Calculated properties

Task: estimate the DFT-LDA result for ordered SrBr₀.₂₅Cl₁.₇₅ [Pm].
Answer: energy of mixing from SrBr2 and SrCl2 in the Pnma structure 8.022 meV/atom

Q: What does GGA-PBEsol give for ScRhZn4 [F-43m] (+2.4% uniaxial strain along [001]) (remark: doubtful)?
A: The static permittivity is 62.

Task: estimate the PBEsol+SOC result for Ba₂RuZnO₆ [Fm-3m] (+1% [111] uniaxial strain) (remark: not the ground state).
Answer: net moment 0.2 μB per atom

Q: What does PET-OMat-S (machine-learned potential) give for Mo2Si3C5 [R3m] (+2% biaxial strain in the (0001) plane)?
A: The lowest optical phonon at the zone centre (negative if imaginary) is 57.21 cm⁻¹.